Q: What does r2SCAN give for La2YAl2 [P4/mbm]?
A: The cell volume per atom is 30 Å3/atom.

Task: estimate the r2SCAN result for SrCaZnAsP [Cmc2₁].
Answer: band gap pressure coefficient -37.0 meV/GPa, calculated hydrostatic deformation potential of the gap (dE_g/dlnV) 1.87 eV and bulk modulus B 50.6 GPa